First-principles data

TaNb4CN4 (Amm2) (at 8 GPa) was studied in r2SCAN, where its mean density of states in a window of roughly ±0.2 eV centred on E_F equals 0.300 states/eV per atom.
Within PBE, LaB2C2 (P4/mbm) (-1% biaxial strain parallel to (001)) is found to have a mean density of states in a window of roughly ±0.2 eV centred on E_F of 0.189 states/eV per atom, a strain energy per atom of 4.294 meV per atom and an avg. in-plane stress (+ = tension) of -5.923 GPa.
Within PBEsol, Cu4AlSi (P-6m2) is found to have a mean density of states in a window of roughly ±0.2 eV centred on E_F of 0.276 states/eV per atom.
HfCrN2 (P-3m1) (fixed HfMoN2 cell) was studied in LDA, where its mean density of states in a window of roughly ±0.2 eV centred on E_F equals 0.715 states/eV per atom, its average electron speed at the Fermi level equals 2.559 10⁵ m/s, its spin polarization near the Fermi level equals 17.23 % and its largest local magnetic moment (spin contribution) equals 1.381 μ_B.
Within PBE, TiNi2AuZn2 (P4mm) (-2.4% biaxial strain parallel to (100), zero out-of-plane strain) is found to have a mean density of states in a window of roughly ±0.2 eV centred on E_F of 0.706 states/eV per atom and an avg. in-plane stress (+ = tension) of -7.844 GPa.
Hf2TiVN4 (Cmmm) (+2% biaxial strain parallel to (001)) was studied in PBEsol, where its mean density of states in a window of roughly ±0.2 eV centred on E_F equals 0.421 states/eV per atom, its spin polarization near the Fermi level equals -9.96 %, its largest local magnetic moment (spin contribution) equals 1.187 μ_B, its strain energy per atom equals 13.82 meV per atom and its avg. in-plane stress (+ = tension) equals 10.70 GPa.
Within PBEsol, Ga3N2Sb (I-4m2) is found to have a mean density of states in a window of roughly ±0.2 eV centred on E_F of 0.372 states/eV per atom.
Within PBE, L12 ScGa3 (Pm-3m) is found to have a mean density of states in a window of roughly ±0.2 eV centred on E_F of 0.421 states/eV per atom, an average electron speed at the Fermi level of 6.939 10⁵ m/s, a G_VRH of 36.71 GPa, a Hill-averaged Young's modulus of 94.52 GPa, an elastic constant C11 of 127.4 GPa and an elastic constant C12 of 47.40 GPa.
Within LDA, Ag3Cu3Sn2 (Amm2) (-1.6% biaxial strain parallel to (001)) is found to have a mean density of states in a window of roughly ±0.2 eV centred on E_F of 0.257 states/eV per atom.
Within PW91, MoPt (P-3m1) is found to have a mean density of states in a window of roughly ±0.2 eV centred on E_F of 1.073 states/eV per atom.
rock-salt HfC (Fm-3m) (-1% biaxial strain in the (001) plane) was studied in RPBE, where its mean density of states in a window of roughly ±0.2 eV centred on E_F equals 0.139 states/eV per atom, its strain energy per atom equals 4.191 meV per atom and its avg. in-plane stress (+ = tension) equals -5.569 GPa.
Within PBE, LiVOS (P3m1) (remark: doubtful) is found to have a mean density of states in a window of roughly ±0.2 eV centred on E_F of 0.298 states/eV per atom.
In2CN (R-3m) was studied in r2SCAN, where its mean density of states in a window of roughly ±0.2 eV centred on E_F equals 0.410 states/eV per atom and its average electron speed at the Fermi level equals 5.115 10⁵ m/s.
In2NP (P-6m2) was studied in LDA (remark: doubtful), where its mean density of states in a window of roughly ±0.2 eV centred on E_F equals 0.175 states/eV per atom.
Within PBEsol, EuSnN2 (P3m1) (-0.8% biaxial strain parallel to (0001)) (remark: doubtful: the average over energy may be far from the value at the Fermi level itself, and can even change the other way) is found to have a mean density of states in a window of roughly ±0.2 eV centred on E_F of 1.023 states/eV per atom.
ordered Si0.5Ge0.5 (P63/mmc) was studied in PBEsol, where its mean density of states in a window of roughly ±0.2 eV centred on E_F equals 0.367 states/eV per atom, its average electron speed at the Fermi level equals 11.03 10⁵ m/s, its G_VRH equals 28.95 GPa, its Hill-averaged Young's modulus equals 77.65 GPa, its energy per atom referenced to the P3m1 structure equals 249.0 meV per atom and its ν_H equals 0.341.